Simulation summary

reaction Si(SiH3)(OH)2-SiH3 + OH⁻ (Si-Si cleavage, aqueous, Si cluster model), with 4 extra explicit water molecules and 1 M etchant, via an associative route / r2SCAN-D4/SMD//B3LYP-D4 (remark: this method missed its lab check) / Gibbs energy of activation at 25 °C taken as the largest increase from the reactants or any preceding minimum: 59.1 kJ mol⁻¹ / log10 k (Eyring, per bond, k in s⁻¹, 25 °C, 1 M etchant): 2.4
hydrolytic cleavage of the germanium–silicon bond of the SiGe model compound GeH2(OH)-SiH3 by H3O⁺ in aqueous acid, 3 additional explicit water molecules, 1 M etchant, associative pathway, not the lowest path found / DLPNO-CCSD(T)/CBS//B3LYP-D4 plus ωB97M-V/SMD solvation (remark: this method missed its lab check; rough, as a constrained structure stands in for a saddle; probably too high, as the hydronium must stay beside the bond; ωB97M-V's barriers for Ge and SiGe are far above those from measured etch rates) / Gibbs energy of activation at 25 °C taken as the largest increase from the reactants or any preceding minimum: 216.3 kJ mol⁻¹
H2F3⁻ pathway for Si–O cleavage of the SiO_xN_y model cluster Si(NH2)2(OH)-OSiH3 in water, with 3 extra explicit water molecules and 1 M etchant, via an associative route / ωB97M-V/SMD//B3LYP-D4 (remark: this method missed its lab check; probably overstates the barrier, as another protonated group would leave first) / Gibbs energy of activation at 25 °C taken as the largest increase from the reactants or any preceding minimum: 96.4 kJ mol⁻¹ / log10 k (Eyring, per bond, k in s⁻¹, 25 °C, 1 M etchant): -4.1
Si-Si bond of SiF-Si at a corner of an H-terminated ten-atom silicon cluster (a (111) surface model), oxidized by the ClO⁻ anion in water, multistep oxidation in 1 M etchant with 3 extra explicit solvent waters / LC-ωPBE-D3(BJ)/SMD//B3LYP-D4 (remark: this method missed its lab check; the vibrations don't confirm a saddle; only the oxidant's O transfer was searched, and its Cl transfer may be much faster) / Gibbs energy of activation at 25 °C taken as the largest increase from the reactants or any preceding minimum: 52.4 kJ mol⁻¹ / log10 k (Eyring, per bond, k in s⁻¹, 25 °C, 1 M etchant): 3.6